Calculated properties

CuSc2Si [#11] | r²SCAN | magnetization M 0.20 μB per atom
OsTcHf2 (331) surface [#225] | r²SCAN | surface formation energy 2.94 J/m^2
α-cerium dicarbide (110) surface | r2SCAN+rVV10 | E_vac − E_F 2.49 eV; vs observed: CeC2 (I4/mmm): work function = 2.49 eV
Zr6ON2 (013) surface [#58] | r²SCAN | surface formation energy 2.45 J/m^2
Hf2Ti3C4 [C2/m], (001) surface | the study of adsorption in BEEF-vdW (on RPBE's structures) | BEEF-vdW ensemble spread of the H* binding energy 0.08 eV
RhSc3O6 [#148], Va_{Rh} | the study of a defect (r2SCAN, against HSE06's band edges, with one trapped carrier's self-interaction removed) | defect formation enthalpy at mid-gap E_F under the growth conditions most favourable to the defect 1.49 eV | E_form (lowest-energy defect site, midgap E_F, growth conditions favouring the defect) 1.49 eV
Cu3KS2 [#12] | r²SCAN | density ρ 4.58 g/cm³ | formation energy with respect to competing phases 23 meV atom⁻¹ | cohesive energy E_c 3.65 eV/atom; vs observed: density = 4.46 g/cm³ (CsAg3S2 type, X-ray density, X-ray diffraction)
RbTl3I6O18 [#2] | r²SCAN | self-trapped hole (STH) level above E_v 1.89 eV | self-trapping energy of the hole polaron 0.747 eV
Au8VO32As7 [#5] | r²SCAN | V/N 15.5 Å^3/atom
Al2AuTh (100) surface [#63] | r²SCAN | surface formation energy 1.26 J/m^2
TcMoHf (121) surface [#74] | r²SCAN | E_vac − E_F 4.07 eV
Sr4Nb2O9 [P63/m] | r²SCAN | compression modulus 94 GPa
Al2La2Ge3 [#12] | r2SCAN+rVV10 | magnetization M 0.00 μB per atom
La3Pt8Ga3 [Immm], (110) surface | r2SCAN+rVV10 (remark: perhaps lowered by a distortion) | surface formation energy 1.36 J/m^2
Al2C3N6 [#167] | the study of doping limits (r2SCAN+rVV10, against HSE06's band edges) | n-type pinning energy below the CBM 0.47 eV | p-type dopability limit above the valence band edge 1.01 eV
gallium iodate [#173] | r²SCAN | self-trapped hole (STH) level above E_v 2.04 eV | self-trapping energy of the hole polaron 0.682 eV